DFT results

Crystal & Space group & System & Method & Remark & Mean electron effective mass [electron masses] \\
\hline
AlSiO$_3$ & P-31m & +1.5% biaxial strain in the (0001) plane & DFT-r2SCAN & doubtful & 1.15 \\
B1 aluminium nitride & - & -0.75% uniaxial strain along [001] & WC & - & 0.40 \\